Simulation summary

## neutral Co atom interacting with a neutral Xe atom in vacuum, b = 0 trajectory on the lowest electronic state found, as a function of relative translational energy
scalar-relativistic PBE0 results
remark: not checked against measurements
internuclear separation at closest approach for E = 1 eV: 2.258 Å
internuclear separation at closest approach for E = 3 eV: 1.955 Å
internuclear separation at closest approach for E = 10 eV: 1.646 Å
internuclear separation at closest approach for E = 30 eV: 1.386 Å
internuclear separation at closest approach for E = 100 eV: 1.101 Å
internuclear separation at closest approach for E = 300 eV: 0.869 Å

## an isolated pair of neutral F and Cd atoms, lowest electronic state found, head-on collision, by centre-of-mass energy
scalar-relativistic ωB97M-V results
remark: not checked against measurements
internuclear separation at closest approach for E = 1 eV: 1.553 Å
internuclear separation at closest approach for E = 3 eV: 1.486 Å
internuclear separation at closest approach for E = 10 eV: 1.347 Å
internuclear separation at closest approach for E = 30 eV: 1.163 Å
internuclear separation at closest approach for E = 100 eV: 0.913 Å
internuclear separation at closest approach for E = 300 eV: 0.687 Å

## an isolated pair of neutral Rb and Au atoms, lowest electronic state found, head-on collision, by centre-of-mass energy
scalar-relativistic Hartree-Fock results
remark: not checked against measurements
internuclear separation at closest approach for E = 1000 eV: 0.714 Å
internuclear separation at closest approach for E = 3000 eV: 0.521 Å

## an isolated pair of neutral Mg and Sb atoms, lowest electronic state found, head-on collision, by centre-of-mass energy
scalar-relativistic PBE0 results
remark: not checked against measurements; the basis may hold a barely bound electron too tightly
internuclear separation at closest approach for E = 3000 eV: 0.3547 Å

## an isolated pair of neutral Rh atoms, lowest electronic state found, head-on collision, by centre-of-mass energy
scalar-relativistic CCSD(T) results
remark: not checked against measurements
internuclear separation at closest approach for E = 3000 eV: 0.4946 Å

## neutral Be atom interacting with a neutral Mn atom in vacuum, b = 0 trajectory on the lowest electronic state found, as a function of relative translational energy
scalar-relativistic MP2 results
remark: not checked against measurements
internuclear separation at closest approach for E = 1 eV: 2.194 Å
internuclear separation at closest approach for E = 10 eV: 1.170 Å
internuclear separation at closest approach for E = 30 eV: 0.892 Å
internuclear separation at closest approach for E = 100 eV: 0.663 Å
internuclear separation at closest approach for E = 300 eV: 0.4622 Å
internuclear separation at closest approach for E = 1000 eV: 0.2876 Å

## neutral F atom interacting with a neutral La atom in vacuum, b = 0 trajectory on the lowest electronic state found, as a function of relative translational energy
scalar-relativistic MP2 results
remark: not checked against measurements; the basis may hold a barely bound electron too tightly
internuclear separation at closest approach for E = 3000 eV: 0.327 Å

## neutral As atom interacting with a neutral Bi atom in vacuum, b = 0 trajectory on the lowest electronic state found, as a function of relative translational energy
scalar-relativistic PBE0 results
remark: not checked against measurements
internuclear separation at closest approach for E = 300 eV: 0.950 Å
internuclear separation at closest approach for E = 1000 eV: 0.704 Å
internuclear separation at closest approach for E = 3000 eV: 0.514 Å

## an isolated pair of neutral Ne and Ni atoms, lowest electronic state found, head-on collision, by centre-of-mass energy
scalar-relativistic r2SCAN results
remark: not checked against measurements
internuclear separation at closest approach for E = 1 eV: 1.762 Å
internuclear separation at closest approach for E = 3 eV: 1.522 Å
internuclear separation at closest approach for E = 10 eV: 1.269 Å
internuclear separation at closest approach for E = 30 eV: 1.058 Å
internuclear separation at closest approach for E = 100 eV: 0.819 Å
internuclear separation at closest approach for E = 300 eV: 0.599 Å

## neutral Mn atom interacting with a neutral Ba atom in vacuum, b = 0 trajectory on the lowest electronic state found, as a function of relative translational energy
scalar-relativistic r2SCAN results
remark: not checked against measurements
internuclear separation at closest approach for E = 1000 eV: 0.620 Å
internuclear separation at closest approach for E = 3000 eV: 0.4454 Å

## neutral Si atom interacting with a neutral Ag atom in vacuum, b = 0 trajectory on the lowest electronic state found, as a function of relative translational energy
scalar-relativistic r2SCAN results
remark: not checked against measurements
internuclear separation at closest approach for E = 1 eV: 1.773 Å
internuclear separation at closest approach for E = 3 eV: 1.673 Å
internuclear separation at closest approach for E = 10 eV: 1.482 Å
internuclear separation at closest approach for E = 30 eV: 1.255 Å
internuclear separation at closest approach for E = 100 eV: 1.003 Å
internuclear separation at closest approach for E = 300 eV: 0.779 Å

## neutral Pd atom interacting with a neutral I atom in vacuum, b = 0 trajectory on the lowest electronic state found, as a function of relative translational energy
scalar-relativistic LDA results
remark: not checked against measurements
internuclear separation at closest approach for E = 1000 eV: 0.719 Å
internuclear separation at closest approach for E = 3000 eV: 0.520 Å

## neutral Pd atom interacting with a neutral In atom in vacuum, b = 0 trajectory on the lowest electronic state found, as a function of relative translational energy
scalar-relativistic CCSD(T) results
remark: not checked against measurements
internuclear separation at closest approach for E = 1 eV: 1.950 Å
internuclear separation at closest approach for E = 3 eV: 1.862 Å
internuclear separation at closest approach for E = 10 eV: 1.692 Å
internuclear separation at closest approach for E = 30 eV: 1.483 Å
internuclear separation at closest approach for E = 100 eV: 1.218 Å
internuclear separation at closest approach for E = 300 eV: 0.960 Å

## neutral Mo atom interacting with a neutral Ag atom in vacuum, b = 0 trajectory on the lowest electronic state found, as a function of relative translational energy
scalar-relativistic MP2 results
remark: not checked against measurements; less sure, as one determinant describes the pair poorly
internuclear separation at closest approach for E = 3 eV: 1.924 Å
internuclear separation at closest approach for E = 10 eV: 1.692 Å
internuclear separation at closest approach for E = 3000 eV: 0.4914 Å

## neutral O atom interacting with a neutral Hg atom in vacuum, b = 0 trajectory on the lowest electronic state found, as a function of relative translational energy
scalar-relativistic LDA results
remark: not checked against measurements
internuclear separation at closest approach for E = 1 eV: 1.533 Å
internuclear separation at closest approach for E = 3 eV: 1.460 Å
internuclear separation at closest approach for E = 10 eV: 1.320 Å
internuclear separation at closest approach for E = 30 eV: 1.145 Å
internuclear separation at closest approach for E = 100 eV: 0.917 Å
internuclear separation at closest approach for E = 300 eV: 0.705 Å

## neutral Br atom interacting with a neutral In atom in vacuum, b = 0 trajectory on the lowest electronic state found, as a function of relative translational energy
scalar-relativistic LDA results
remark: not checked against measurements
internuclear separation at closest approach for E = 1000 eV: 0.666 Å
internuclear separation at closest approach for E = 3000 eV: 0.4711 Å

## an isolated pair of neutral Ni and Hf atoms, lowest electronic state found, head-on collision, by centre-of-mass energy
scalar-relativistic ωB97M-V results
remark: not checked against measurements; lacks spin-orbit coupling, which matters here
internuclear separation at closest approach for E = 1 eV: 1.729 Å
internuclear separation at closest approach for E = 3 eV: 1.635 Å
internuclear separation at closest approach for E = 10 eV: 1.468 Å
internuclear separation at closest approach for E = 30 eV: 1.278 Å
internuclear separation at closest approach for E = 100 eV: 1.051 Å

## neutral Mn atom interacting with a neutral Cd atom in vacuum, b = 0 trajectory on the lowest electronic state found, as a function of relative translational energy
scalar-relativistic r2SCAN results
remark: not checked against measurements
internuclear separation at closest approach for E = 1 eV: 2.256 Å
internuclear separation at closest approach for E = 3 eV: 1.974 Å
internuclear separation at closest approach for E = 10 eV: 1.671 Å
internuclear separation at closest approach for E = 30 eV: 1.393 Å
internuclear separation at closest approach for E = 100 eV: 1.086 Å
internuclear separation at closest approach for E = 300 eV: 0.830 Å

## neutral Ca atom interacting with a neutral Rh atom in vacuum, b = 0 trajectory on the lowest electronic state found, as a function of relative translational energy
scalar-relativistic r2SCAN results
remark: not checked against measurements
internuclear separation at closest approach for E = 1000 eV: 0.581 Å
internuclear separation at closest approach for E = 3000 eV: 0.3978 Å

## an isolated pair of neutral Zr and Hg atoms, lowest electronic state found, head-on collision, by centre-of-mass energy
scalar-relativistic r2SCAN results
remark: not checked against measurements
internuclear separation at closest approach for E = 300 eV: 0.976 Å
internuclear separation at closest approach for E = 1000 eV: 0.732 Å
internuclear separation at closest approach for E = 3000 eV: 0.533 Å

## neutral Ar atom interacting with a neutral Sc atom in vacuum, b = 0 trajectory on the lowest electronic state found, as a function of relative translational energy
scalar-relativistic Hartree-Fock results
remark: not checked against measurements
internuclear separation at closest approach for E = 1000 eV: 0.4722 Å
internuclear separation at closest approach for E = 3000 eV: 0.3072 Å

## neutral He atom interacting with a neutral V atom in vacuum, b = 0 trajectory on the lowest electronic state found, as a function of relative translational energy
scalar-relativistic PBE0 results
remark: not checked against measurements
internuclear separation at closest approach for E = 1 eV: 1.521 Å
internuclear separation at closest approach for E = 3 eV: 1.299 Å
internuclear separation at closest approach for E = 10 eV: 1.051 Å
internuclear separation at closest approach for E = 30 eV: 0.805 Å
internuclear separation at closest approach for E = 100 eV: 0.545 Å
internuclear separation at closest approach for E = 300 eV: 0.3661 Å

## an isolated pair of neutral Cl and Ag atoms, lowest electronic state found, head-on collision, by centre-of-mass energy
scalar-relativistic r2SCAN results
remark: not checked against measurements
internuclear separation at closest approach for E = 1 eV: 1.723 Å
internuclear separation at closest approach for E = 3 eV: 1.651 Å
internuclear separation at closest approach for E = 10 eV: 1.495 Å
internuclear separation at closest approach for E = 30 eV: 1.284 Å
internuclear separation at closest approach for E = 100 eV: 1.020 Å
internuclear separation at closest approach for E = 300 eV: 0.799 Å

## neutral V atom interacting with a neutral Rh atom in vacuum, b = 0 trajectory on the lowest electronic state found, as a function of relative translational energy
scalar-relativistic Hartree-Fock results
remark: not checked against measurements
internuclear separation at closest approach for E = 10 eV: 1.495 Å
internuclear separation at closest approach for E = 30 eV: 1.264 Å
internuclear separation at closest approach for E = 100 eV: 1.017 Å
internuclear separation at closest approach for E = 300 eV: 0.802 Å
internuclear separation at closest approach for E = 1000 eV: 0.596 Å
internuclear separation at closest approach for E = 3000 eV: 0.4118 Å